First-principles data

According to r2SCAN, CaPbCl4 [P4/mmm, tetragonal] has a lowest optical phonon at the zone centre (negative if imaginary) of 34.99 cm⁻¹, a mean electronic relative permittivity of 3.621, a long-wavelength refractive index (mean over directions) of 1.903 and a birefringence (extraordinary less ordinary index) of -0.009.

According to PBEsol, HfZr2PbO8 [I-42m] (at 2.5 GPa) has a lowest optical phonon at the zone centre (negative if imaginary) of 57.26 cm⁻¹, a mean electronic relative permittivity of 6.060, a long-wavelength refractive index (mean over directions) of 2.462 and a birefringence (extraordinary less ordinary index) of -0.157.

According to r2SCAN, RuSn [P63/mmc, hexagonal] has a lowest optical phonon at the zone centre (negative if imaginary) of 116.3 cm⁻¹.

At the r2SCAN level, Ga2SnTe [I-42d, tetragonal] shows a lowest optical phonon at the zone centre (negative if imaginary) of 51.19 cm⁻¹.

According to SevenNet-0 (machine-learned potential), Hf4AlP [I422, tetragonal] has a lowest optical phonon at the zone centre (negative if imaginary) of 74.94 cm⁻¹.

According to SG4, beta-Mg2Si has a lowest optical phonon at the zone centre (negative if imaginary) of 261.1 cm⁻¹.

According to r2SCAN, WMoIrCu [Pmmm, orthorhombic] has a lowest optical phonon at the zone centre (negative if imaginary) of 118.7 cm⁻¹.

At the MACE-MPA-0 (machine-learned potential) level, Ba2Zn2SiSn [P-6m2] shows a lowest optical phonon at the zone centre (negative if imaginary) of 57.17 cm⁻¹.